Computed values

Formula  Symmetry  Functional  Result
arsenopyrite-type IrN2  -  DFT-r2SCAN  electronic contribution to the dielectric constant from r2SCAN 16.40
Ca3Sn2N2  P21/m  DFT-HSE06  calculated band gap 0.00 eV